According to PBEsol, RuNiGeSi in P4mm has a lowest optical phonon at the zone centre (negative if imaginary) of 114.3 cm⁻¹. At the LDA level, PtRuNi2Si4 in Pm, No. 6 shows a density of states within about 0.2 eV of the Fermi level of 0.286 states/eV per atom.